Calculated properties

Formula  Symmetry  Theory  Result
I7Nb3Te  P6_3mc, #186  r2SCAN+rVV10  hydrostatic pressure coefficient of the energy gap -4.1 meV/GPa; computed band-gap deformation potential dE_g/d ln V 0.10 eV; computed direct band gap deformation potential ∂Eg,dir/∂ln V 0.10 eV; B 24.6 GPa
Co8La3P8Sr  P4/mmm, #123  r²SCAN  mean atomic volume 16.1 Å³/atom
CeCoO8Pa2  P2/m, #10  HSE06  computed energy gap 2.92 eV
Sb2PoSe2  R3m  r2SCAN+rVV10 shifted to the HSE06 gap  n(E ⊥ c) at 589 nm 5.11; refractive index nc at 589 nm 7.35
Sc4MgPdCu2  R-3m  r²SCAN  450 nm reflectance 41 %; 550 nm reflectance 47 %; 633 nm reflectance 49 %; 650 nm reflectance 49 %
C16H12CdCl2N4O2  C2/c, #15  r2SCAN+rVV10  first-neighbor distance r(N–H) 1.04 Å; first-neighbor distance r(C–H) 1.08 Å; first-neighbor distance r(C–O) 1.24 Å; first-neighbor distance r(C–N) 1.30 Å; minimum C–C interatomic distance 1.38 Å; first-neighbor distance r(Cd–N) 2.43 Å
PdAgZnGa  F-43m  r²SCAN  occupation n_4d per Pd atom 9.4; mean energy of the filled palladium 4d states measured from the Fermi level -3.43 eV; occupation n_4d per Ag atom 9.8; mean energy of the filled silver 4d states measured from the Fermi level -5.74 eV; occupation n_3d per Zn atom 10; mean energy of the filled zinc 3d states measured from the Fermi level -7.87 eV
C15H11BrF3NO2S  P2_1, #4  r2SCAN+rVV10  unsigned quadrupole coupling constant (QCC) of S 28.6 MHz; S NQR frequency ν_NQR (highest line) 15.1 MHz; electric field gradient Vzz at Br 79.6 ×10²¹ V/m²; Br quadrupolar asymmetry parameter ηQ 0.06; unsigned quadrupole coupling constant (QCC) of Br 594 MHz; Br NQR frequency ν_NQR (highest line) 297 MHz
Ge3Ir2Mo  Pmc2_1, #26  HSE06  computed energy gap 0.00 eV
Al2Ba3Ni2  Pbcm, #57  r²SCAN  ρ × λ (worst axis) 49.5 ×10⁻¹⁶ Ω m²
V2O(PO4)2  Pnma  r2SCAN+U  conduction-band effective mass along b 30 m0; me*[100] 35 m0
Ba4Pd2Ag  Cm  r²SCAN  first-neighbor distance r(Pd–Ag) 3.03 Å; minimum Pd–Pd interatomic distance 3.13 Å; first-neighbor distance r(Ba–Pd) 3.19 Å; first-neighbor distance r(Ba–Ag) 3.33 Å
Ga2TaZr3  Fmm2, #42  r²SCAN  incompressibility 132 GPa
Pd2Sc3Si3  Cmcm, #63  r²SCAN  computed energy gap 0.00 eV
Ba8N7Ni6  C2/c, #15  HSE06  computed smallest direct gap 0.79 eV
C2NZr3  I4/mmm, #139  r²SCAN  450 nm reflectance 35 %; 550 nm reflectance 31 %; 633 nm reflectance 30 %; 650 nm reflectance 30 %